ordered CdPbSe0.5Te1.5 (space group Amm2) by BLYP (remark: doubtful: it includes the strain energy of another functional's geometry) → energy of formation -0.4 eV per atom
PtAu2InBi (space group P3m1) by r2SCAN → energy of formation 0.0 eV per atom